formula	symmetry	case	functional	remark	result
Zn3CdSe3Te	P3m1, trigonal	-	DFT-PBEsol	-	modulus of rigidity (Hill average) 21.07 GPa; aggregate Young's modulus Y (VRH) 56.09 GPa; C11 81.99 GPa; C12 42.04 GPa; C13 35.25 GPa; C33 110.3 GPa
Cu2Pd5Sb	C2/m, monoclinic	V_{Pd}^0 defect (next to 8 Pd and 4 Sb), 32-atom cell	r2SCAN+SOC	-	average DOS within approximately ±0.4 eV of the Fermi level 0.384 states/eV per atom
NbW2TiO8(0 1 0) surface	Cmmm, orthorhombic	10.3 Å film	SevenNet-0 (machine-learned potential)	-	specific surface energy 0.91 J/m^2
IrY3O7	Cmcm, orthorhombic	-	HISS	-	total magnetic moment per atom 0.18 μB per atom
MgY2Ga2	P4/mbm	(100) surface, 3.7 Å film	DFT (r2SCAN)	-	average nearest-neighbor distance 2.834 Å; vertical distance between the film's topmost and bottommost nuclei 2.292 Å; shortest interatomic distance 2.708 Å
YMg3Ca2(1 1 0) surface	P4/mmm, tetragonal	5.4 Å film	DFT (r2SCAN)	-	average nearest-neighbor distance 3.202 Å; vertical distance between the film's topmost and bottommost nuclei 2.843 Å; shortest interatomic distance 3.124 Å
SnHgCu2Te4	I-42m, tetragonal	Co_{Hg} defect, 1 in 4	DFT-PBEsol	doubtful: the moment doesn't fit the electron count, so bands are partly filled on this k-mesh	cell spin magnetic moment 1.5 Bohr magnetons; maximum local spin moment 1.072 Bohr magnetons
NiNbTa(1 1 0) surface	Fmmm, orthorhombic	4.2 Å film	DFT-PBEsol	-	specific surface energy 2.71 J/m^2